DFT results

Compound	Theory	Result
TiH2F2 + H2 → TiH3F + HF (gas-phase protonolysis)	ωB97X-D3(BJ)	length of the newly formed Ti–H bond in the first product 1.69 angstrom; Mayer's bond order for the new titanium-hydrogen bond in the first-listed product 0.97; first product's Hirshfeld charge on titanium 0.62 e; H-F distance (new bond, second product) 0.93 angstrom; Mayer's bond order for the new hydrogen-fluorine bond in the second-listed product 0.97
gas-phase ligand exchange Ti(N(CH3)2)2Cl2 + BH3 → TiH(N(CH3)2)Cl2 + BH2N(CH3)2	ωB97X-D3(BJ)	length of the newly formed Ti–H bond in the first product 1.67 angstrom; Mayer's bond order for the new titanium-hydrogen bond in the first-listed product 0.95; first product's Hirshfeld charge on titanium 0.43 e; B-N distance (new bond, second product) 1.39 angstrom; Mayer's bond order for the new boron-nitrogen bond in the second-listed product 1.45; q(B) (Hirshfeld, second product) 0.10 e